Q: What does HSE give for a C atom occupying a N lattice site (C_N) in InBN2 (space group No. 122) (1 out of 16)?
A: The calculated widest gap near the Fermi level is 1.361 eV, the calculated gap between filled and empty levels is 1.321 eV, the net spin moment of the cell is 1 μB and the largest spin moment on one atom is 0.308 μB.

Q: What does r²SCAN give for Zr2ZnIn (space group No. 139)?
A: The energy of formation is -0.35 eV per atom.

Q: What does PET-OMat-S (machine-learned potential) give for Ru2RhNi2Al5 (space group No. 99)?
A: The shear modulus (Hill average) is 94.16 GPa, the Young's modulus (Hill average) is 239.8 GPa, the elastic constant C11 is 265.6 GPa, the elastic constant C12 is 132.3 GPa, the elastic constant C13 is 124.8 GPa and the elastic constant C33 is 293.1 GPa.

Q: What does GGA-PBEsol give for a (10-10)-oriented surface of Ti3Ir2NiGa3 (space group No. 189) (12.3-Å-thick slab)?
A: The work function is 4.44 eV.